Simulation summary

crystal & space group & case & theory & remark & result \\
\hline
Al-Sc compound Al3Sc & Pm-3m & suspended (100)-oriented film, 0.61 nm in thickness,, 3 atomic layers, both faces Al-terminated, 300 K, current along [010] & r2SCAN & not checked against measurements & ballistic conductance per unit width 5.39 G₀/nm; ballistic conductance per unit cross-sectional area 0.681 ×10¹⁵ S/m²; area-normalized ballistic conductance relative to bulk 1.17; relative conductivity σ/σ_bulk (constant-τ approximation, same τ for both) 0.834 \\
Rh-Al compound RhAl & Pm-3m & suspended (100)-oriented film, 1.94 nm in thickness,, 13 atomic layers, both faces Al-terminated, 300 K, current along [011] & PBEsol on rescaled r²SCAN geometries & not checked against measurements & ballistic conductance per unit width 14.8 G₀/nm; ballistic conductance per unit cross-sectional area 0.592 ×10¹⁵ S/m²; area-normalized ballistic conductance relative to bulk 1.40; relative conductivity σ/σ_bulk (constant-τ approximation, same τ for both) 0.979; relative contribution of the majority spin channel to the total ballistic conductance 58 % \\
cobalt silicide (CoSi2) & Fm-3m & suspended (110)-oriented film, 0.75 nm in thickness,, 4 atomic layers, with 5 F atoms/nm² adsorbed in an ordered layer on the top face, 300 K, current along [1-10] & RPBE on rescaled r²SCAN geometries & not checked against measurements & ballistic conductance per unit width 5.52 G₀/nm; ballistic conductance per unit cross-sectional area 0.561 ×10¹⁵ S/m²; area-normalized ballistic conductance relative to bulk 0.717; relative conductivity σ/σ_bulk (constant-τ approximation, same τ for both) 0.395; fraction of the adsorbate-free film's ballistic conductance along the same lattice direction 0.770 \\
Cu-Al compound CuAl2 & I4/mcm & suspended (110)-oriented film, 1.84 nm in thickness,, 17 atomic layers, both faces Al-terminated and cut 1.35 Å above the next Al layer, with 4.9 O atoms/nm² adsorbed in an ordered layer on the top face, 300 K, current along [1-1-1] & r2SCAN & not checked against measurements & ballistic conductance per unit width 13.6 G₀/nm; ballistic conductance per unit cross-sectional area 0.573 ×10¹⁵ S/m²; area-normalized ballistic conductance relative to bulk 0.600; relative conductivity σ/σ_bulk (constant-τ approximation, same τ for both) 0.396; fraction of the adsorbate-free film's ballistic conductance along the same lattice direction 0.761 \\